Calculated properties

- the transition state of the gas-phase ligand exchange Ir(Me-amd)(CO)2 + BH3 → IrH(CO)2 + BH2N(C(CH3)(NCH3))(CH3), singlet path, step 2 of 2; Me-amd: N,N'-dimethylacetamidinate: ωB97X-D3(BJ) magnitude of the imaginary frequency 240 cm-1, Ir-B distance (additional bond between the two reactants) 2.30 Å, Ir-B Mayer bond order (additional bond between the two reactants) 0.57, total Hirshfeld charge on the first reactant's atoms 0.20 e